Crystal	Space group	Case	Method	Remark	Result
Nb<sub>5</sub>Cr	Cmmm, No. 65	v<sub>Cr</sub><sup>×</sup>, 24-atom simulation cell, Cr-rich chemical potentials	DFT-r2SCAN	-	formation energy 1.85 eV
Cs<sub>2</sub>PbF<sub>6</sub>(11-20) surface	P-3m1, No. 164	d<sub>slab</sub> = 9.6 Å	DFT-HSE06	-	surface energy 0.24 J/m²
Ba<sub>2</sub>In<sub>5</sub>Al<sub>3</sub>	P-4m2, No. 115	-	DFT-PBEsol	-	density of states within about 0.4 eV of the Fermi level 0.297 states/eV per atom
Cu<sub>4</sub>In<sub>5</sub>Sn<sub>3</sub>	I-42m, No. 121	-	DFT-HSE06	-	theoretical band gap 0.00 eV
Sr<sub>4</sub>SbP<sub>2</sub>	I-42d, No. 122	Xe<sub>i</sub><sup>×</sup>, calculated in a cell of 28 atoms	DFT-r2SCAN	-	largest shift of a host atom 3.437 Å
Cd<sub>3</sub>Se<sub>2</sub>Te	Fdd2, No. 43	As<sub>Se</sub> (site 2 of 3), 1-in-8 replacement	DFT-r2SCAN	-	lattice constant a 8.879 Å; lattice constant b 26.78 Å; lattice constant c 12.41 Å; mean distance from the doped site to its 4 nearest neighbours 2.595 Å; change in volume per atom -0.326 %
La3NTeSe	P21/m	-	r2SCAN+SOC	-	density of states within about 0.4 eV of the Fermi level 0.456 states/eV per atom
ScMnSi	P4/nmm, No. 129	-	DFT-PBEsol	without LO-TO splitting	highest zone-center phonon 382 cm⁻¹